Task: estimate the r2SCAN meta-GGA result for Zn on Ga's site at the Sb core of the 90° Shockley partial in GaSb in F-43m (Burgers vector 1/6⟨112⟩, line along ⟨110⟩, glide plane (111), core structure: glide set, with the double-period reconstruction, one defect per 17.3 Å of line).
Answer: shortest bond length of Zn at the dislocation core in the -1 charge state 2.62 Å, Löwdin atomic charge of Zn at the dislocation core (defect charge state -1) 1.15 e, core-centre distance of the minimum-energy site, charge -1 0.6 Å and ΔV/V (Voronoi) of its most favorable site in the clean core (q = -1) 2.0 %